Ni3Cu3S8 (R-3m)
functional: hybrid DFT (HSE06)
D(E) averaged from about 0.4 eV below to about 0.4 eV above E$_F$: 0.461 states/eV per atom

Cr$_8$WTa$_3$ (P3m1), vanadium replacing Cr (site 2 of 4), 1-in-24 replacement
functional: r2SCAN+SOC
D(E) averaged from about 0.4 eV below to about 0.4 eV above E$_F$: 0.981 states/eV per atom

BiSnTi$_4$N$_2$ (P-6m2), Sb replacing Bi, 1-in-4 replacement
functional: OFR2
D(E) averaged from about 0.4 eV below to about 0.4 eV above E$_F$: 0.587 states/eV per atom

Mg3Rh3In (R-3m), Co substituting for Rh, 16.7% Co
functional: WC
D(E) averaged from about 0.4 eV below to about 0.4 eV above E$_F$: 0.489 states/eV per atom

α-AuTi, Ca replacing Ti, 1-in-16 replacement
functional: DFT (PBEsol)
D(E) averaged from about 0.4 eV below to about 0.4 eV above E$_F$: 0.700 states/eV per atom

Ga$_2$InPtLa (P4/nmm)
functional: DFT (r2SCAN)
D(E) averaged from about 0.4 eV below to about 0.4 eV above E$_F$: 0.417 states/eV per atom

VMoSn3Te10 (Cm)
functional: DFT-LDA
D(E) averaged from about 0.4 eV below to about 0.4 eV above E$_F$: 0.636 states/eV per atom

Ru5Al6 (C2/m), neutral Al vacancy (6-fold site), 33-atom cell
functional: DFT (r2SCAN)
D(E) averaged from about 0.4 eV below to about 0.4 eV above E$_F$: 0.724 states/eV per atom

MnSe (R-3m), neutral Se-on-Mn antisite (7-fold site), 24-atom supercell
functional: hybrid DFT (HSE06)
remark: not the ground state; doubtful: the result may owe much to the strain of another method's geometry
D(E) averaged from about 0.4 eV below to about 0.4 eV above E$_F$: 0.185 states/eV per atom
degree of spin polarisation around E$_F$: 66.30 %

InTi$_4$SiC$_2$ (P-6m2), B replacing C, 1-in-8 replacement
functional: hybrid DFT (HSE06)
D(E) averaged from about 0.4 eV below to about 0.4 eV above E$_F$: 0.290 states/eV per atom

AlCo$_3$Si$_5$ (P-1), neutral Si-on-Co antisite (next to 1 Al and 7 Si), 36-atom supercell
functional: hybrid DFT (HSE06)
D(E) averaged from about 0.4 eV below to about 0.4 eV above E$_F$: 0.253 states/eV per atom

Ru5Rh (R32), neutral C interstitial, 24-atom cell
functional: hybrid DFT (HSE06)
D(E) averaged from about 0.4 eV below to about 0.4 eV above E$_F$: 0.686 states/eV per atom